Compound & Symmetry & System & Method & κ_L,c(300 K) from DFT (r2SCAN) + phonon BTE [W/(m·K)] \\
\hline
Ag2ZnSiTe4 & I-4 & temperature: 300 & r²SCAN+rVV10 & 0.99 \\
Be₂ZnTe₃ & Imm2 & temperature: 300 & r²SCAN+rVV10 & 20.27 \\